Computed values

formula  space group  functional  remark  result
scandium monochloride  R-3m, no. 166  r²SCAN  -  ⟨μ_spin(Sc)⟩ including induced moments 0.83 μ_B
C16H16ClMnN2O3  P21  r²SCAN+rVV10  -  ⟨μ_spin(Mn)⟩ including induced moments 4 μ_B
VRh intermetallic  Cmmm, no. 65  r²SCAN  With all its spins parallel, the crystal lies 3.9 meV per spin above this order in r2SCAN, which is far less than in the model. So its spins don't follow the model, and none of these values can be relied on  ⟨μ_spin(V)⟩ including induced moments 0.44 μ_B
EuMn(CO3)2  R-3  r²SCAN+U  -  ⟨μ_spin(Eu)⟩ including induced moments 6.99 μ_B; ⟨μ_spin(Mn)⟩ including induced moments 4.99 μ_B
SrZnMnF6  P312  r²SCAN+U  -  ⟨μ_spin(Mn)⟩ including induced moments 5 μ_B
tantalum vanadium gold nitride TaV2AuN  P4/mmm, no. 123  r²SCAN  -  ⟨μ_spin(V)⟩ including induced moments 1.89 μ_B
In2MnSeS3  P1, no. 1  r²SCAN+rVV10  -  ⟨μ_spin(Mn)⟩ including induced moments 5 μ_B
manganese indium chloride MnIn6Cl8  R-3, no. 148  r²SCAN+U+rVV10  -  ⟨μ_spin(Mn)⟩ including induced moments 5 μ_B
cobalt hafnium silicide Co2HfSi  Cmcm, no. 63  r²SCAN  -  ⟨μ_spin(Co)⟩ including induced moments 0.98 μ_B
Li2MgVF6  R3  r²SCAN+U  -  ⟨μ_spin(V)⟩ including induced moments 3 μ_B
aluminum titanium oxide AlTi2O5  Cmcm, no. 63  r²SCAN+U  -  ⟨μ_spin(Ti)⟩ including induced moments 0.50 μ_B
copper germanate  R-3, no. 148  r²SCAN  -  ⟨μ_spin(Cu)⟩ including induced moments 0.88 μ_B
cesium gadolinium tungsten oxide CsGdW2O8  P-3m1, no. 164  r²SCAN  -  ⟨μ_spin(Gd)⟩ including induced moments 7 μ_B
Pd2TiAl  P4/mmm  r²SCAN  -  ⟨μ_spin(Ti)⟩ including induced moments 0.96 μ_B
chromium rhenium oxide Cr2ReO6  P42/mnm, no. 136  r²SCAN+U  -  ⟨μ_spin(Cr)⟩ including induced moments 3 μ_B; ⟨μ_spin(Re)⟩ including induced moments 1 μ_B
rubidium sodium manganese chloride RbNaMnCl4  P21/m, no. 11  r²SCAN+U+rVV10  -  ⟨μ_spin(Mn)⟩ including induced moments 5 μ_B